## MoGeSi(110) surface [I4mm], 11.6-Å-thick slab
PBE results
surface energy: 1.9 J/m²

## LaNi2B2C [I4/mmm], (100) surface, 7.5 Å film
MACE-MPA-0 (machine-learned potential) results
surface energy: 1.5 J/m²

## MgCdZnTe3(10-10) surface [P6_3mc], 3.9-Å-thick slab
PET-OMAD-S (machine-learned potential) results
surface energy: 0.2 J/m²

## HfTiSi2(010) surface [P2_1/m], 7.4-Å-thick slab
MACE-MPA-0 (machine-learned potential) results
surface energy: 1.9 J/m²

## InGaN2(010) surface [Pmc2_1], 17.5-Å-thick slab
PBEsol results
surface energy: 1.6 J/m²

## NbRu2Al(110) surface [Fm-3m], 4.3-Å-thick slab
optB88-vdW results
remark: doubtful: it includes the strain energy of another functional's geometry
surface energy: 2.5 J/m²

## YAgSe2(11-20) surface [P3m1], 8.3-Å-thick slab
LDA results
surface energy: 0.6 J/m²

## Na4H3F(110) surface [P4/mmm], 9.5-Å-thick slab
PET-OMat-S (machine-learned potential) results
surface energy: 0.2 J/m²

## W2MoN3(11-20) surface [P-6m2], 7.1-Å-thick slab
PBE results
remark: doubtful: it includes the strain energy of another functional's geometry
surface energy: 1.9 J/m²

## KMnP [P4/nmm], (100) surface, 9.5 Å film
PBE results
remark: not the ground state
surface energy: 0.7 J/m²

## A15 tantalum(001) surface, 5.9-Å-thick slab
revPBE results
remark: doubtful: it includes the strain energy of another functional's geometry
surface energy: 2.6 J/m²
lab value: Ta (Im-3m): mean surface energy 2.5 J/m² (solid-vapor, at the melting point)

## Hf4N3(100) surface [I4/mmm], 6.7-Å-thick slab
PET-MAD-S 1.6 (machine-learned potential) results
surface energy: 1.8 J/m²

## Si2GeN4 [P21/m], (010) surface, 7.4 Å film
LDA results
remark: doubtful: it includes the strain energy of another functional's geometry
surface energy: 2.8 J/m²

## lanthanum yttrium oxide(11-20) surface [P-3m1], 7.6-Å-thick slab
PET-OMAD-S (machine-learned potential) results
surface energy: 1.1 J/m²

## C49 TiSi2 [Cmcm], (001) surface, 3.6 Å film
PBEsol results
surface energy: 2.0 J/m²

## WMoN2(11-20) surface [P3m1], 8.7-Å-thick slab
LDA results
surface energy: 1.7 J/m²

## Cd3SeS2(100) surface [Imm2], 10.4-Å-thick slab
PET-OMat-S (machine-learned potential) results
surface energy: 0.3 J/m²

## baddeleyite (zirconia), (010) slab, 10.4-Å-thick slab
PBEsol results
surface energy: 2.5 J/m²
lab value: ZrO2 (monoclinic, P21/c): mean surface energy 2.9 J/m² (surface enthalpy, hydrated surface, averaged over facets, calorimetry on nanoparticles)

## hcp silver(10-10) surface, 14.9-Å-thick slab
PBEsol results
surface energy: 1.0 J/m²
lab value: Ag (Fm-3m): mean surface energy 1.14 J/m² (crystal-vapour)

## BaCa2F6(010) surface [Immm], 11.7-Å-thick slab
PBE+D3 results
remark: doubtful: it includes the strain energy of another functional's geometry
surface energy: 1.0 J/m²

## HfW [Pm-3m], (110) surface, 14.0 Å film
PBEsol results
surface energy: 2.3 J/m²

## half-Heusler LuPtBi(110) surface, 9.2-Å-thick slab
PBE results
remark: doubtful: it includes the strain energy of another functional's geometry
surface energy: 1.0 J/m²

## HfSnS4 [Imma], (110) surface, 10.4 Å film
MACE-MPA-0 (machine-learned potential) results
surface energy: 0.4 J/m²

## yttrium tantalate(100) surface [P2_1], 5.1-Å-thick slab
MACE-MPA-0 (machine-learned potential) results
surface energy: 0.9 J/m²

## NiCu2 [C2/m], (100) surface, 3.8 Å film
LDA results
remark: doubtful: it includes the strain energy of another functional's geometry
surface energy: 2.7 J/m²

## PtCuSn2(10-10) surface [P-3m1], 10.6-Å-thick slab
LDA results
surface energy: 1.1 J/m²

## TiSiN2O(010) surface [Cc], 5.8-Å-thick slab
SevenNet-l3i5 (machine-learned potential) results
surface energy: 1.5 J/m²

## AlInCO(11-20) surface [P3m1], 6.9-Å-thick slab
MACE-MPA-0 (machine-learned potential) results
surface energy: 0.4 J/m²

## NbSiC2 [R3m], (11-20) surface, 6.4 Å film
r2SCAN results
surface energy: 1.8 J/m²

## geikielite (magnesium titanate), (11-20) slab, 10.2-Å-thick slab
PET-OMAD-S (machine-learned potential) results
surface energy: 1.4 J/m²

## alpha-Ti [P63/mmc], (11-20) surface, 10.3 Å film
PET-OMat-S (machine-learned potential) results
surface energy: 1.8 J/m²
lab value: Ti (P63/mmc): mean surface energy 1.7 J/m²

## theta-Al2O3 [C2/m], (100) surface, 22.7 Å film
PBE+D3(BJ) results
remark: doubtful: it includes the strain energy of another functional's geometry
surface energy: 0.9 J/m²
lab value: Al2O3 (phase not stated): mean surface energy 0.905 J/m² (polycrystal)